First-principles data

r²SCAN run on initially bare Si(100), with buckled dimers (p(2×2)), then modified (added HCl: 5.1 per nm²), recoil ejection of SiHCl from the surface, kick along the outward normal to the group SiHCl as a whole, which has 2 Si-Si bonds to the surface and whose Si lies 1.93 Å below the highest atom, 1.18 nm² cell at 0 K (remark: Bader's method divides the host's own bonds unreliably) finished: Bader charge on the kicked Si atom before the kick = 1.31 e, avg. Bader charge (bonded Si neighbors, pre-kick) = -0.03 e